Computed values

Crystal  Space group  Theory  n$_{⊥c}$ (λ = 589 nm)  c-axis refractive index at 589 nm
AgErS$_2$  I4$_1$md  r2SCAN shifted to the HSE06 gap  2.76  2.65